Relaxed structures from a DFT study of O on P's site in Ga3AlP4 (P-43m)

They can include metastable forms and reference structures, such as a clean host or a free molecule. Learned potentials proposed many of the starting structures, and made any amorphous part.

A periodic cell (Al6Ga18OP23, charge +1), relaxed in r2SCAN with forces of up to 0.23 eV/Å left:
48
Lattice="-5.4595 -5.4595 5.4595 -5.4595 5.4595 5.4595 -5.4595 0 -10.9189" pbc="T T T"
P -6.726 -1.295 -9.567
Ga -8.19 -0.073 -8.181
P -9.557 -1.454 -6.772
P -6.836 1.304 -6.806
Ga -8.204 2.726 -5.469
Ga -8.275 -2.928 -5.388
Al -5.458 -0.055 -5.44
Al -10.653 -5.304 -5.308
O -9.387 -4.328 -4.335
P -6.881 -1.454 -4.107
P -4.09 1.332 -4.071
P -9.563 1.358 -4.091
Ga -8.169 0.001 -2.762
Ga -2.672 -0.006 -2.686
Ga -10.94 2.735 -2.722
Ga -11.121 -2.556 -2.541
P -9.507 -1.38 -1.372
P -4.077 -1.364 -1.365
P -12.303 1.325 -1.374
P -6.815 1.357 -1.38
P -9.555 4.149 -1.444
P -15.003 -1.337 -1.343
Ga -8.183 -2.786 0.003
Al -10.903 0.001 -0.02
Al -5.455 -0.01 0.003
Ga -8.166 2.767 -0.049
P -12.288 -1.359 1.318
P -6.826 -1.39 1.349
P -9.536 1.383 1.327
P -6.805 4.113 1.347
P -4.096 1.343 1.399
Ga -13.727 0.071 2.535
Ga -10.923 -2.728 2.721
Ga -5.463 -2.747 2.719
Ga -8.182 -0.003 2.705
Ga -10.897 2.73 2.721
Ga -5.462 2.751 2.736
P -12.334 1.357 3.999
P -9.546 -1.377 4.077
P -6.81 1.36 4.081
P -6.725 -4.111 4.166
Ga -8.2 -2.783 5.44
Al -10.927 0.007 5.403
Al -5.439 -0.002 5.441
Ga -8.127 2.768 5.448
P -6.835 -1.377 6.774
P -9.54 1.387 6.779
Ga -8.213 -0.009 8.159

A periodic cell (Al6Ga18OP23, atomic moments summing to 0.5 μB), relaxed in r2SCAN with forces of up to 0.29 eV/Å left:
48
Lattice="-5.4595 -5.4595 5.4595 -5.4595 5.4595 5.4595 -5.4595 0 -10.9189" pbc="T T T"
P -6.723 -1.284 -9.545
Ga -8.169 -0.026 -8.17
P -6.755 1.339 -6.867
Al -5.467 -0.069 -5.45
Al -10.912 0.012 -5.453
Ga -8.139 2.732 -5.472
Ga -8.372 -2.824 -5.383
Al -10.759 -5.195 -5.296
O -9.864 -3.835 -4.402
P -6.886 -1.452 -4.093
P -4.08 1.307 -4.081
P -9.536 1.362 -4.086
Ga -10.848 -2.826 -2.915
Ga -13.631 -0.024 -2.708
Ga -8.177 -0.022 -2.724
Ga -2.696 -0.026 -2.698
Ga -10.924 2.729 -2.69
Ga -5.429 2.693 -2.719
P -9.546 -1.458 -1.437
P -4.086 -1.378 -1.35
P -6.81 1.343 -1.356
P -15.001 -1.28 -1.257
P -12.327 1.347 -1.303
P -9.525 4.059 -1.337
Ga -8.185 -2.781 -0.011
Al -10.908 -0.066 -0.028
Al -5.45 -0.007 0.025
Ga -8.157 2.705 0.03
P -12.24 -1.405 1.379
P -6.831 -1.391 1.357
P -9.545 1.319 1.356
P -4.091 1.37 1.411
P -6.786 4.094 1.382
Ga -5.463 -2.746 2.723
Ga -13.645 -0.032 2.713
Ga -8.174 -0.016 2.739
Ga -10.912 2.695 2.735
Ga -5.43 2.778 2.795
P -6.793 -4.099 4.125
P -9.541 -1.381 4.102
P -4.117 -1.379 4.105
P -12.264 1.324 4.097
P -6.807 1.373 4.102
Ga -8.189 -2.746 5.461
Al -10.879 -0.001 5.473
Ga -8.124 2.772 5.476
P -6.814 -1.375 6.806
P -9.5 1.378 6.837

A periodic cell (Al6Ga18OP23, charge +1), relaxed in r2SCAN with forces of up to 0.26 eV/Å left:
48
Lattice="-5.4595 -5.4595 5.4595 -5.4595 5.4595 5.4595 -5.4595 0 -10.9189" pbc="T T T"
P -6.76 -1.29 -9.539
Ga -8.195 -0.041 -8.151
P -9.584 -1.421 -6.767
P -6.796 1.335 -6.836
Al -10.926 0.008 -5.451
Ga -8.187 2.734 -5.476
Ga -8.274 -2.83 -5.386
Al -5.479 -0.025 -5.425
Al -10.721 -5.259 -5.245
O -9.605 -4.157 -4.14
P -12.254 -1.411 -4.108
P -6.877 -1.427 -4.074
P -9.559 1.364 -4.082
P -4.104 1.358 -4.054
Ga -10.869 -2.816 -2.798
Ga -8.189 0.002 -2.723
Ga -2.696 0.005 -2.668
Ga -10.946 2.744 -2.712
Ga -5.486 2.751 -2.712
P -6.873 -4.087 -1.416
P -9.538 -1.427 -1.408
P -6.83 1.367 -1.354
P -9.577 4.141 -1.393
P -4.095 -1.357 -1.345
P -15.014 -1.288 -1.281
P -12.322 1.34 -1.341
Ga -8.194 -2.751 0.017
Al -10.913 -0.025 -0.033
Al -5.462 0.009 0.03
Ga -8.171 2.766 -0.009
P -12.317 -1.331 1.34
P -9.547 1.365 1.334
P -6.827 -1.379 1.372
P -4.099 1.374 1.419
P -6.816 4.124 1.379
Ga -13.734 0.065 2.641
Ga -5.469 -2.752 2.735
Ga -8.183 0.006 2.729
Ga -10.902 2.722 2.733
Ga -5.461 2.779 2.779
P -9.559 -1.359 4.095
P -6.82 1.378 4.104
P -6.754 -4.098 4.183
Al -10.93 0.011 5.438
Ga -8.201 -2.744 5.46
Ga -8.148 2.772 5.467
P -9.533 1.377 6.811
Ga -8.189 -0.033 8.186

A periodic cell (Al6Ga18OP23, charge -1), relaxed in r2SCAN with forces of up to 0.44 eV/Å left:
48
Lattice="-5.4595 -5.4595 5.4595 -5.4595 5.4595 5.4595 -5.4595 0 -10.9189" pbc="T T T"
P -6.87 -1.406 -9.503
Ga -8.243 -0.136 -8.055
P -6.879 1.327 -6.791
P -9.508 -1.577 -6.61
Al -5.402 -0.015 -5.527
Al -10.903 -0.067 -5.431
Ga -8.201 2.747 -5.443
Al -11.015 -5.307 -5.229
Ga -8.061 -3.131 -5.083
P -6.725 -1.38 -4.126
P -9.541 1.342 -4.097
O -10.323 -4.203 -4.04
Ga -11.034 -2.897 -2.842
Ga -8.136 -0.047 -2.784
Ga -13.657 0.012 -2.666
Ga -2.719 -0.008 -2.731
Ga -10.871 2.754 -2.721
P -9.456 4.274 -1.576
P -9.517 -1.515 -1.514
P -12.198 1.339 -1.373
P -6.806 1.351 -1.389
P -4.055 -1.365 -1.338
P -15.067 -1.249 -1.219
Al -10.83 -0.099 -0.112
Ga -8.186 2.814 -0.121
Ga -8.138 -2.77 -0.04
Al -5.449 0.006 0.026
P -9.529 -4.104 1.34
P -12.239 -1.353 1.307
P -9.513 1.368 1.275
P -6.799 -1.393 1.37
P -6.816 4.091 1.356
P -4.103 1.339 1.461
Ga -13.609 0.429 2.263
Ga -10.918 -2.73 2.692
Ga -8.168 0.008 2.695
Ga -10.847 2.74 2.727
Ga -5.45 -2.749 2.801
Ga -5.457 2.781 2.805
P -12.236 1.364 4.043
P -6.857 -4.105 4.125
P -9.559 -1.366 4.079
P -6.806 1.336 4.118
Al -10.923 -0.002 5.441
Ga -8.23 -2.748 5.477
Ga -8.186 2.691 5.491
P -6.88 -1.376 6.843
P -9.574 1.344 6.852

A periodic cell (Al6Ga18OP23, charge +1), relaxed in r2SCAN with forces of up to 0.36 eV/Å left:
48
Lattice="-5.4595 -5.4595 5.4595 -5.4595 5.4595 5.4595 -5.4595 0 -10.9189" pbc="T T T"
P -6.81 1.321 -6.833
Ga -8.035 -2.602 -5.629
Ga -8.186 2.729 -5.484
Al -5.449 -0.008 -5.446
Al -10.77 -5.308 -5.209
P -12.246 -1.437 -4.115
P -6.824 -1.389 -4.069
P -9.548 1.35 -4.101
P -4.1 1.361 -4.062
P -12.251 4.11 -4.087
O -9.759 -4.302 -3.983
Ga -10.865 -2.89 -2.813
Ga -8.201 -0.012 -2.726
Ga -2.705 -0.013 -2.677
Ga -10.92 2.723 -2.744
Ga -5.491 2.743 -2.717
P -6.896 -4.098 -1.429
P -9.545 -1.452 -1.423
P -4.103 -1.377 -1.351
P -12.279 1.3 -1.388
P -6.831 1.35 -1.366
P -9.586 4.094 -1.379
P -15.029 -1.303 -1.276
Ga -8.19 -2.749 0.01
Al -10.915 -0.059 -0.027
Al -5.464 -0.005 0.022
Ga -8.174 2.729 -0.007
P -12.34 -1.34 1.344
P -9.552 1.337 1.329
P -6.819 -1.393 1.372
P -4.103 1.371 1.399
P -6.829 4.105 1.37
Ga -13.798 0.041 2.649
Ga -5.468 -2.789 2.726
Ga -8.19 -0.017 2.723
Ga -2.722 -0.02 2.723
Ga -10.902 2.692 2.726
Ga -5.469 2.763 2.771
P -9.565 -1.369 4.093
P -4.138 -1.383 4.089
P -6.824 1.357 4.096
P -6.758 -4.114 4.183
Ga -8.2 -2.75 5.45
Al -10.952 -0.008 5.424
Al -5.474 -0.004 5.469
Ga -8.173 2.73 5.454
P -9.547 1.336 6.802
Ga -8.2 -0.071 8.178

A periodic cell (Al6Ga18OP23, atomic moments summing to 0.5 μB), relaxed in r2SCAN with forces of up to 0.35 eV/Å left:
48
Lattice="-5.4595 -5.4595 5.4595 -5.4595 5.4595 5.4595 -5.4595 0 -10.9189" pbc="T T T"
P -6.819 1.328 -6.826
Ga -8.187 -2.758 -5.461
Ga -8.184 2.728 -5.485
Al -5.445 0.002 -5.436
Al -10.797 -5.339 -5.191
P -12.225 -1.438 -4.111
P -6.804 -1.367 -4.107
P -9.536 1.349 -4.116
P -12.27 4.094 -4.09
O -9.905 -4.447 -3.833
Ga -10.868 -2.922 -2.806
Ga -13.621 -0.044 -2.738
Ga -8.178 -0.02 -2.747
Ga -2.693 0.003 -2.679
Ga -10.919 2.708 -2.747
P -6.891 -4.105 -1.441
P -9.549 -1.453 -1.443
P -4.093 -1.376 -1.361
P -12.267 1.347 -1.402
P -6.824 1.36 -1.369
P -9.583 4.09 -1.372
P -15.016 -1.284 -1.278
Al -10.919 -0.037 -0.066
Ga -8.18 -2.738 -0.011
Al -5.449 0.007 0.013
Ga -8.186 2.727 -0.009
P -12.337 -1.319 1.335
P -9.558 1.338 1.33
P -9.535 -4.075 1.389
P -6.81 -1.386 1.36
P -4.096 1.398 1.384
P -6.828 4.106 1.362
Ga -5.441 -2.757 2.736
Ga -10.952 -2.702 2.72
Ga -13.817 0.035 2.655
Ga -8.181 -0.007 2.712
Ga -2.735 -0.017 2.722
Ga -10.92 2.719 2.707
Ga -5.452 2.786 2.773
P -9.556 -1.362 4.08
P -4.085 -1.373 4.077
P -6.815 1.362 4.09
P -6.744 -4.108 4.182
Ga -8.186 -2.736 5.443
Al -10.949 -0.001 5.416
Al -5.443 -0.019 5.444
Ga -8.175 2.725 5.456
P -9.548 1.336 6.799

A periodic cell (Al6Ga18OP23, charge -1), relaxed in r2SCAN with forces of up to 0.13 eV/Å left:
48
Lattice="-5.4595 -5.4595 5.4595 -5.4595 5.4595 5.4595 -5.4595 0 -10.9189" pbc="T T T"
Ga -8.136 -0.017 -8.208
P -6.705 1.343 -6.903
Al -5.426 -0.069 -5.457
Ga -8.102 2.7 -5.496
Ga -8.365 -2.692 -5.411
Al -10.442 -5.209 -4.99
O -9.924 -3.489 -4.474
P -6.869 -1.404 -4.09
P -4.038 1.283 -4.059
P -9.541 1.357 -4.084
P -12.159 4.154 -4.083
Ga -10.861 -2.697 -2.91
Ga -8.172 0.001 -2.711
Ga -10.956 2.699 -2.653
Ga -5.401 2.666 -2.716
Ga -2.634 -0.021 -2.641
P -9.545 -1.415 -1.409
P -4.088 -1.399 -1.351
P -12.381 1.343 -1.272
P -6.786 1.329 -1.329
P -9.531 3.993 -1.303
P -14.986 -1.301 -1.242
Ga -8.178 -2.82 -0.046
Al -10.938 -0.067 0.005
Al -5.428 -0.03 0.043
Ga -8.157 2.685 0.05
P -12.214 -1.468 1.387
P -6.833 -1.421 1.352
P -9.555 1.314 1.372
P -4.068 1.38 1.401
P -6.782 4.083 1.389
Ga -13.947 -0.164 2.423
Ga -8.184 -0.037 2.73
Ga -10.956 2.667 2.747
Ga -5.487 -2.773 2.76
Ga -5.411 2.779 2.801
P -12.403 1.236 3.96
P -9.528 -1.4 4.108
P -4.118 -1.322 4.053
P -6.819 1.374 4.084
P -6.673 -4.177 4.247
Ga -8.14 -2.766 5.448
Al -10.95 0 5.404
Al -5.459 0.027 5.455
Ga -8.127 2.763 5.49
P -6.853 -1.315 6.81
P -9.564 1.372 6.809
Ga -8.232 -0.006 8.209

A periodic cell (Al6Ga18OP23, charge -1), relaxed in r2SCAN with forces of up to 0.34 eV/Å left:
48
Lattice="-5.4595 -5.4595 5.4595 -5.4595 5.4595 5.4595 -5.4595 0 -10.9189" pbc="T T T"
Ga -8.119 -0.033 -8.148
P -6.648 1.414 -6.981
P -9.556 -1.372 -6.765
Ga -8.11 2.674 -5.557
Al -5.48 -0.008 -5.49
Ga -8.73 -2.811 -4.933
P -6.893 -1.371 -4.107
P -4.06 1.331 -4.083
P -9.548 1.378 -4.104
P -12.234 4.082 -4.094
Ga -10.624 -2.562 -3.028
Ga -5.48 -2.689 -2.761
Ga -13.665 0.044 -2.708
Ga -8.156 0.045 -2.711
Ga -2.652 0.012 -2.672
Ga -11.003 2.658 -2.66
P -6.919 -4.11 -1.496
P -4.094 -1.352 -1.37
P -9.578 4.089 -1.404
P -9.546 -1.277 -1.34
P -6.79 1.399 -1.344
P -12.462 1.423 -1.218
Ga -8.216 -2.733 -0.038
Al -10.972 0.047 -0.027
Al -5.446 0.002 0.011
Ga -8.19 2.763 -0.012
Al -16.127 -0.064 0.132
O -14.785 0.641 1.085
P -12.234 -1.43 1.318
P -6.83 -1.382 1.349
P -9.569 1.392 1.348
P -6.805 4.121 1.343
P -4.056 1.336 1.373
Ga -13.726 -0.11 2.541
Ga -10.876 -2.743 2.723
Ga -8.197 0.01 2.698
Ga -5.444 2.725 2.681
Ga -5.45 -2.705 2.754
P -6.837 1.399 4.046
P -4.072 4.042 4.05
P -9.532 -1.366 4.09
P -6.691 -4.12 4.208
Al -10.952 0.033 5.388
Al -5.48 0.047 5.425
Ga -8.177 2.752 5.45
Ga -8.142 -2.721 5.484
P -6.85 -1.267 6.814
P -9.586 1.395 6.793

A periodic cell (Al12Ga36OP47, charge +1), relaxed in r2SCAN with forces of up to 0.16 eV/Å left:
96
Lattice="5.4595 10.9189 5.4595 5.4595 5.4595 -10.9189 -5.4595 10.9189 -5.4595" pbc="T T T"
P 1.351 15.068 -12.355
P 4.085 12.278 -12.285
Ga 2.724 13.678 -10.95
Al 0.007 16.359 -10.903
Al 5.424 16.377 -10.94
Ga 2.732 19.075 -10.903
P 4.06 9.567 -9.58
P 1.342 12.303 -9.574
P 6.814 12.286 -9.554
P 4.078 15.017 -9.557
P 4.09 20.459 -9.557
P -1.381 15.006 -9.546
P 1.351 17.731 -9.547
Ga 2.701 10.953 -8.178
Ga -0.023 13.647 -8.171
Ga 5.459 13.658 -8.19
Ga 2.716 16.368 -8.175
Ga 5.46 19.089 -8.194
Ga 2.727 21.828 -8.188
Ga 5.449 24.559 -8.194
Ga 5.217 8.417 -7.951
P 4.065 6.79 -6.796
P 1.364 9.543 -6.832
P 6.844 9.57 -6.797
P -1.385 12.241 -6.816
P 4.095 12.29 -6.823
P 1.343 15.005 -6.811
P 6.833 15.017 -6.82
P 4.09 17.73 -6.823
P 1.358 20.461 -6.826
P 6.829 20.453 -6.827
P 4.1 23.19 -6.827
Al 0.008 10.9 -5.467
Ga 2.72 13.643 -5.453
Ga 8.247 13.698 -5.46
Al 5.453 16.366 -5.458
Ga 2.706 19.076 -5.461
Ga 8.187 19.063 -5.48
Al 5.458 21.816 -5.465
Ga 2.729 24.55 -5.461
Ga 2.703 8.196 -5.416
Al 5.457 10.953 -5.429
Ga -2.82 13.448 -5.387
Al -0.055 16.33 -5.442
Al -5.184 11.053 -5.314
O -3.917 12.016 -4.351
P 1.349 6.801 -4.065
P -1.383 9.55 -4.13
P 4.096 9.559 -4.084
P 1.352 12.276 -4.098
P 6.861 12.315 -4.098
P -1.455 14.924 -4.086
P 4.09 15.003 -4.094
P 9.657 15.095 -4.107
P 1.327 17.717 -4.087
P 6.82 17.734 -4.096
P 4.088 20.447 -4.11
Ga -2.811 10.972 -2.91
Ga 8.186 16.355 -2.756
Ga 2.73 21.808 -2.751
Ga 2.723 5.42 -2.68
Ga -0.019 8.196 -2.72
Ga 5.449 8.174 -2.718
Ga 2.722 10.922 -2.724
Ga -0.007 13.642 -2.726
Ga 5.459 13.642 -2.727
Ga 2.721 16.366 -2.735
Ga -0.002 19.118 -2.714
Ga 5.449 19.093 -2.731
P 1.349 9.56 -1.366
P -1.437 12.273 -1.439
P 4.093 12.279 -1.363
P 1.359 15.001 -1.367
P 6.834 15.005 -1.369
P -1.358 17.739 -1.362
P 4.098 17.718 -1.367
P 1.351 4.014 -1.298
P 4.077 6.815 -1.344
P 1.376 20.49 -1.348
Al 0.008 5.461 -0.002
Ga 2.718 8.2 0.009
Al 5.461 10.913 -0.002
Ga 2.723 13.637 0.004
Al 0 16.362 0.001
Al 5.464 16.36 0
Ga 2.728 19.082 -0.025
P 4.098 9.556 1.37
P 1.367 12.263 1.367
P 6.82 12.277 1.364
P 4.093 15.003 1.364
P 1.36 17.737 1.359
Ga 2.728 5.472 2.721
Ga 5.449 13.636 2.732
Ga 2.724 16.367 2.723
Ga 2.77 10.914 2.769
P 4.194 12.258 4.172

A periodic cell (Al12Ga36OP47, charge -1), relaxed in r2SCAN with forces of up to 0.19 eV/Å left:
96
Lattice="5.4595 10.9189 5.4595 5.4595 5.4595 -10.9189 -5.4595 10.9189 -5.4595" pbc="T T T"
O 0.553 17.628 -14.947
Ga 2.728 10.923 -13.642
Ga 0.021 13.698 -13.632
P 1.444 15.183 -12.471
P 4.09 23.184 -12.277
Ga 2.718 13.733 -11.035
Al 0.035 16.34 -10.967
Ga 2.73 19.088 -10.962
Al -0.019 10.933 -10.908
Ga -2.733 13.636 -10.904
Al 5.472 21.84 -10.903
Al 5.363 5.614 -10.697
P 4.066 9.543 -9.598
P 1.377 12.329 -9.61
P -1.348 15.005 -9.561
P 4.094 15.015 -9.584
P 1.364 17.731 -9.577
P 4.078 20.466 -9.576
P 6.824 23.218 -9.545
Ga 5.324 8.022 -8.314
Ga 0.004 8.184 -8.182
Ga 2.734 10.93 -8.232
Ga 0.012 13.644 -8.195
Ga 5.453 13.631 -8.221
Ga 2.734 16.374 -8.203
Ga 8.182 16.37 -8.185
Ga 0.008 19.087 -8.193
Ga 5.444 19.101 -8.203
Ga 2.734 21.838 -8.197
Ga -2.735 10.921 -8.131
P 6.788 9.427 -6.955
P 4.048 6.763 -6.803
P 1.417 9.525 -6.843
P -1.299 12.257 -6.827
P 4.101 12.266 -6.841
P 1.378 15.017 -6.822
P 6.809 14.994 -6.839
P 4.091 17.737 -6.823
P 9.529 17.734 -6.816
P 1.371 20.467 -6.824
P 6.785 20.485 -6.835
P 4.097 23.218 -6.83
Al 5.463 10.829 -5.537
Al 0.05 10.868 -5.49
Ga 2.733 13.63 -5.463
Ga 8.163 13.614 -5.468
Al 5.454 16.361 -5.466
Ga 8.148 19.105 -5.492
Al -0.007 5.444 -5.43
Ga 2.728 8.136 -5.43
Ga -2.729 8.223 -5.441
Al 0.029 16.385 -5.431
Ga 2.736 19.108 -5.444
Ga -2.592 13.269 -5.084
P 4.1 9.53 -4.104
P -1.338 9.567 -4.107
P 6.793 12.225 -4.136
P 1.367 12.276 -4.094
P -1.303 15.014 -4.07
P 4.091 15.004 -4.095
P 9.491 14.972 -4.084
P 6.808 17.729 -4.1
P 4.085 20.48 -4.069
P 1.382 6.761 -4.046
P 1.369 17.781 -4.044
Ga -2.698 11.356 -3.18
Ga -0.006 8.177 -2.736
Ga 2.735 10.907 -2.736
Ga 5.445 13.606 -2.747
Ga 0.056 13.68 -2.678
Ga -2.719 16.34 -2.744
Ga 8.141 16.331 -2.715
Ga 2.754 16.392 -2.713
Ga 0.042 2.724 -2.648
Ga 2.736 5.357 -2.64
Ga 0.008 19.166 -2.646
P -1.344 6.806 -1.358
P 4.112 6.803 -1.351
P 1.376 9.537 -1.371
P -1.347 12.292 -1.395
P 4.099 12.259 -1.354
P 6.782 14.976 -1.354
P 1.422 15.03 -1.324
P 4.103 17.757 -1.338
P 1.476 3.909 -1.183
P 1.318 20.592 -1.223
Al 0.041 5.394 -0.022
Ga 2.742 8.173 0.006
Al -0.002 10.916 -0.031
Al 5.474 10.908 0.018
Ga 2.765 13.638 0.037
P 1.369 6.798 1.352
P 4.098 9.55 1.379
P 1.359 12.273 1.359
P 6.826 12.276 1.391
P 4.119 14.997 1.418

A periodic cell (Al12Ga36OP47, atomic moments summing to 0.5 μB), relaxed in r2SCAN with forces of up to 0.16 eV/Å left:
96
Lattice="5.4595 10.9189 5.4595 5.4595 5.4595 -10.9189 -5.4595 10.9189 -5.4595" pbc="T T T"
Ga 0.006 13.667 -13.649
P 1.383 14.992 -12.266
Ga 2.725 13.629 -10.895
Al 0.014 16.355 -10.925
Ga 2.736 19.086 -10.933
P 4.089 9.551 -9.584
P -1.362 14.997 -9.552
P 1.364 17.731 -9.559
P 4.084 20.469 -9.565
P 1.337 12.268 -9.516
P 4.097 15.002 -9.543
Ga 5.522 8.108 -8.388
Ga 2.731 10.901 -8.179
Ga 5.47 13.643 -8.178
Ga 2.725 16.368 -8.182
Ga 0.004 19.093 -8.186
Ga 5.451 19.102 -8.197
Ga 2.73 21.84 -8.194
Ga -0.038 13.634 -8.137
P 4.169 6.807 -6.897
P 6.83 9.476 -6.91
P 1.369 9.538 -6.823
P -1.436 12.267 -6.751
P 4.106 12.266 -6.824
P 1.354 15.007 -6.805
P 6.837 15.018 -6.816
P 4.091 17.738 -6.819
P 1.367 20.467 -6.829
P 6.804 20.484 -6.834
P 4.098 23.209 -6.832
Ga -2.728 8.208 -5.456
Ga 2.783 8.174 -5.499
Al 5.49 10.877 -5.503
Ga 2.734 13.634 -5.457
Al 5.458 16.373 -5.455
Ga 2.712 19.089 -5.45
Ga 8.174 19.114 -5.485
Al 5.445 21.838 -5.452
Al -0.004 10.896 -5.448
Ga -2.926 13.567 -5.397
Ga 8.253 13.702 -5.448
Al -0.041 16.336 -5.43
O -4.449 12.574 -4.449
P 1.406 6.806 -4.123
P -1.343 9.532 -4.079
P 4.117 9.546 -4.108
P 1.362 12.271 -4.098
P 6.854 12.286 -4.136
P -1.449 14.936 -4.09
P 4.092 15.008 -4.093
P 9.649 15.117 -4.106
P 1.326 17.745 -4.067
P 6.827 17.744 -4.103
P 4.08 20.466 -4.093
Ga 2.743 5.441 -2.728
Ga 0.029 8.169 -2.736
Ga -2.721 10.897 -2.725
Ga 2.739 10.908 -2.737
Ga -0.012 13.627 -2.725
Ga 5.47 13.629 -2.749
Ga -2.723 16.381 -2.724
Ga 2.726 16.381 -2.73
Ga 8.198 16.37 -2.737
Ga 5.458 19.101 -2.735
Ga 0.013 19.162 -2.667
Ga 2.723 21.83 -2.721
P 1.337 4.091 -1.371
P -1.367 6.826 -1.37
P 4.097 6.806 -1.354
P 1.38 9.543 -1.364
P -1.348 12.258 -1.351
P 4.101 12.279 -1.371
P 1.355 15.01 -1.377
P 6.828 15.006 -1.381
P 4.09 17.75 -1.364
P -1.354 17.753 -1.356
P 1.355 20.578 -1.271
Al -0.01 5.467 -0.012
Ga 2.743 8.183 0.011
Al 0.014 10.899 0.011
Al 5.466 10.915 -0.003
Ga 2.724 13.645 -0.009
Ga 8.186 13.641 -0.003
Al 0.004 16.374 0.002
Al 5.469 16.379 -0.016
Al 0.139 0.285 0.139
P 4.088 15.027 1.344
P 1.365 6.819 1.363
P 4.106 9.559 1.375
P 1.377 12.278 1.373
P 6.818 12.285 1.367
P 1.361 17.754 1.358
Ga 2.747 10.919 2.745
Ga 5.435 13.655 2.714
Ga 2.723 16.383 2.723
P 4.106 12.295 4.105

A periodic cell (Al6Ga18OP23, charge -1), relaxed in r2SCAN with forces of up to 0.30 eV/Å left:
48
Lattice="-5.4595 -5.4595 5.4595 -5.4595 5.4595 5.4595 -5.4595 0 -10.9189" pbc="T T T"
Al -5.554 0.125 -10.667
Ga -8.25 -0.12 -8.07
P -6.899 1.331 -6.78
P -9.51 -1.561 -6.623
Al -5.402 0 -5.525
Al -10.912 -0.065 -5.431
Ga -8.22 2.753 -5.446
Ga -8.022 -3.061 -5.151
P -6.721 -1.352 -4.128
P -9.555 1.348 -4.102
O -10.324 -4.36 -3.891
Ga -11.028 -2.921 -2.815
Ga -8.151 -0.039 -2.787
Ga -13.664 0.006 -2.683
Ga -2.734 0.006 -2.717
Ga -10.879 2.765 -2.728
P -9.476 4.273 -1.569
P -9.528 -1.511 -1.511
P -12.2 1.344 -1.404
P -6.826 1.36 -1.387
P -4.075 -1.364 -1.336
P -15.078 -1.248 -1.231
Al -10.856 -0.094 -0.12
Ga -8.217 2.815 -0.119
Ga -8.148 -2.76 -0.035
Al -5.463 0.017 0.025
P -12.296 -1.311 1.3
P -9.535 1.364 1.273
P -9.547 -4.078 1.352
P -6.803 -1.391 1.373
P -1.439 -1.419 1.408
P -6.845 4.1 1.355
P -4.118 1.355 1.458
Ga -13.722 0.51 2.188
Ga -10.962 -2.7 2.686
Ga -8.185 0.007 2.69
Ga -10.867 2.741 2.721
Ga -5.451 -2.751 2.801
Ga -5.484 2.788 2.803
P -12.29 1.373 4.007
P -6.848 -4.103 4.148
P -9.58 -1.358 4.075
P -6.823 1.332 4.117
Al -10.97 0.004 5.416
Ga -8.245 -2.74 5.47
Ga -8.213 2.683 5.487
P -6.871 -1.399 6.841
P -9.603 1.331 6.836

A periodic cell (Al6Ga18OP23, atomic moments summing to 0.5 μB), relaxed in r2SCAN with forces of up to 0.25 eV/Å left:
48
Lattice="-5.4595 -5.4595 5.4595 -5.4595 5.4595 5.4595 -5.4595 0 -10.9189" pbc="T T T"
P -6.76 -1.297 -9.557
Ga -8.181 -0.027 -8.165
P -6.789 1.357 -6.851
P -9.562 -1.404 -6.791
Al -5.479 -0.026 -5.45
Ga -8.171 2.737 -5.482
Ga -8.309 -2.85 -5.377
Al -10.728 -5.264 -5.266
O -9.634 -4.157 -4.178
P -12.259 -1.398 -4.102
P -6.872 -1.424 -4.107
P -9.555 1.362 -4.099
P -4.095 1.353 -4.081
Ga -10.835 -2.845 -2.857
Ga -13.64 -0.019 -2.734
Ga -8.189 -0.014 -2.738
Ga -2.696 0.005 -2.692
Ga -10.939 2.739 -2.718
P -6.872 -4.107 -1.424
P -9.557 -1.426 -1.42
P -4.095 -1.362 -1.363
P -6.826 1.362 -1.373
P -9.561 4.132 -1.399
P -15.013 -1.291 -1.294
P -12.314 1.359 -1.344
Ga -8.194 -2.749 -0.011
Al -10.915 -0.029 -0.042
Al -5.457 0.01 0.012
Ga -8.179 2.758 -0.024
P -9.55 1.363 1.332
P -6.826 -1.377 1.355
P -12.305 -1.335 1.351
P -4.096 1.377 1.398
P -6.813 4.113 1.362
Ga -13.764 0.08 2.6
Ga -10.934 -2.715 2.723
Ga -5.462 -2.741 2.731
Ga -8.186 0.004 2.717
Ga -10.919 2.72 2.722
Ga -5.449 2.78 2.767
P -9.556 -1.362 4.088
P -6.817 1.376 4.09
P -6.758 -4.102 4.161
Al -10.929 0.016 5.429
Ga -8.188 -2.738 5.453
Al -5.463 0 5.458
Ga -8.149 2.769 5.461
P -9.536 1.378 6.808

A periodic cell (Al6Ga18OP23, charge +1), relaxed in HSE06 with forces of up to 0.24 eV/Å left:
48
Lattice="-5.4595 -5.4595 5.4595 -5.4595 5.4595 5.4595 -5.4595 0 -10.9189" pbc="T T T"
P -6.725 -1.287 -9.58
Ga -8.183 -0.071 -8.182
P -9.552 -1.455 -6.776
P -6.837 1.304 -6.793
Al -10.893 -0.003 -5.482
Ga -8.213 2.731 -5.466
Ga -8.269 -2.931 -5.399
Al -5.457 -0.061 -5.437
Al -10.64 -5.302 -5.306
O -9.37 -4.333 -4.342
P -6.883 -1.46 -4.108
P -4.095 1.328 -4.068
P -9.568 1.359 -4.09
Ga -8.172 -0.002 -2.765
Ga -2.672 -0.007 -2.686
Ga -10.943 2.743 -2.729
Ga -11.143 -2.54 -2.527
P -9.512 -1.378 -1.368
P -4.076 -1.361 -1.361
P -12.294 1.322 -1.38
P -6.818 1.355 -1.381
P -9.554 4.151 -1.446
P -15.016 -1.339 -1.348
Ga -8.166 2.772 -0.051
Ga -8.188 -2.789 0.006
Al -10.901 0.004 -0.011
Al -5.456 -0.008 0.001
P -12.283 -1.365 1.321
P -6.825 -1.39 1.344
P -9.535 1.39 1.326
P -6.803 4.115 1.346
P -4.092 1.336 1.396
Ga -13.723 0.065 2.534
Ga -10.917 -2.725 2.729
Ga -5.469 -2.749 2.721
Ga -8.181 -0.001 2.7
Ga -10.896 2.731 2.725
Ga -5.463 2.742 2.731
P -12.338 1.357 3.999
P -9.536 -1.373 4.083
P -6.811 1.355 4.084
P -6.72 -4.124 4.171
Ga -8.194 -2.789 5.441
Al -10.929 0.007 5.4
Ga -8.129 2.767 5.449
P -6.84 -1.366 6.773
P -9.548 1.387 6.777
Ga -8.223 -0.004 8.162
